Calculated properties

We ran r2SCAN on the (100) surface of C15 LaNi2 in Fd-3m (no spin) and found that its work function φ is 2.83 eV.
When V2SiO4 in Pnma is calculated with r2SCAN (remark: the magnetic order is undecided), the magnetic moment per atom is 0.00 μB per atom.
We ran r2SCAN on MnRhTe4 in P2/c and found that its theoretical band gap is 0.00 eV.
When Mg3TeO6 in Ia-3 is calculated with r2SCAN, the magnetic moment per atom is 0.00 μB per atom.
We ran derived from HSE06, and from the study of doping limits (r2SCAN+rVV10, against HSE06's band edges) on Na3ScGe2Se6 in C2 and found that its separation of the n-type and p-type Fermi-level pinning energies is 0.52 eV.
We ran r2SCAN on Cs6K2Zr4Ti12O35Te in P1 and found that its cell volume per atom is 18.1 Å³ per atom.
We ran r2SCAN+rVV10 on gadolinium monoxide (GdO) in #156 and found that its mass density is 8.21 g/cm^3, its formation energy with respect to competing phases is 67 meV atom⁻¹, its E_coh per atom is 6.65 eV atom⁻¹ and its D(EF) is 0.13 per eV per atom.
We ran r2SCAN on HfSnO4 in #13 and found that its shear modulus μ is 88 GPa and its elastic modulus (E) is 230 GPa.
When Ca11AgCo8Ge12O48 in C2 is calculated with r2SCAN+U, the E_f is -2.17 eV atom⁻¹.
We ran r2SCAN on Hf2Zr7N10 in #166 and found that its E_f is -1.85 eV atom⁻¹.
When tantalum nitride (TaN) in #166 is calculated with r2SCAN, the magnetic moment per atom is 0.00 μB per atom.
When monoclinic lanthanum oxyorthosilicate is calculated with r2SCAN, the cell volume per atom is 14.7 Å³ per atom.
We ran the study of a defect in HSE06 (with r2SCAN+rVV10's lattice and size correction) on I vacancy in Cu2HfI6 in P21/c and found that its HSE06 donor charge transition level below the conduction band minimum is 0.66 eV, its HSE06 defect acceptor level above the VBM is 2.56 eV and its depth of the deepest I vacancy level from the nearest band edge (HSE06) is 0.66 eV.
We ran the study of a defect (r2SCAN, along one configuration coordinate) on silver substituting for zinc (Ag_{Zn}) in Zn2SnS4 in #82 and found that its FWHM of the defect emission band at 300 K is 0.29 eV and its total Huang-Rhys (HR) factor of the defect centre is 8.4.
When the (001) surface of Ni4B3 in C2/c (no spin) is calculated with r2SCAN, the specific surface energy is 2.11 J/m².
We ran r2SCAN on the (001) surface of aluminum tantalate (AlTaO4) in #12 and found that its valence band maximum below the vacuum level is 7.15 eV.
We ran r2SCAN on HfGe in #62 and found that its E_f is -0.69 eV atom⁻¹.
When AuGaTe2 in #26 is calculated with HSE06, the magnetic moment per atom is 0.00 μB per atom.
We ran r2SCAN on the (110) surface of ZnBe(CN2)2 in I212121 and found that its valence band maximum below the vacuum level is 6.73 eV.
When HfTi2SnC2Sb in #10 is calculated with r2SCAN, the cell volume per atom is 16.7 Å³ per atom.
When the (100) surface of Lu6Fe4Pd5 in #65 is calculated with r2SCAN, the work function φ is 3.84 eV.
We ran PBEsol on Tc3Si in #12 and found that its bulk modulus is 304 GPa.
We ran r2SCAN on CsRu2Ir2Ga2As2 in #115 and found that its cell volume per atom is 19.6 Å³ per atom.
We ran r2SCAN+U on La16Ni7VO24F16 in #1 and found that its mass density is 6.47 g/cm^3 and its formation energy with respect to competing phases is 129 meV atom⁻¹.